corundum (aluminium oxide), Si–Zr defect pair (Si_Al–Zr_Al), ground-state structure at each charge state q | HSE06 hybrid DFT (remark: not checked against measurements) | ΔV_rel (q = -2, EF = EV): 26.6 Å^3 | V_rel (q = -2, EF = CBM): 10.2 Å^3 | dE_f/dε_∥ ((001) biaxial strain, tension positive, charge state -2, EF = E_VBM): -1074 meV/% | strain derivative of the defect formation energy under uniaxial tension along [100], charge state -2, Fermi level at the VBM: -377 meV/%
3C-silicon carbide (F-43m), O–vacancy defect pair (O_C–Vac_Si), ground-state structure at each charge state q | HSE06 hybrid DFT (remark: the spin is unsure; not checked against measurements) | relaxation volume ΔV_rel of the 0 charge state: -1.1 Å^3 | dE_f/dε for biaxial strain in the (001) plane, tension positive, q = 0: 21 meV/% | strain sensitivity of the defect formation energy under [110] uniaxial tensile stress, signed minimum over orientations (q = 0): -22 meV/% | dE_f/dε for uniaxial stress ∥ [110] (ε > 0 in tension, q = 0, max. over orientations): 45 meV/%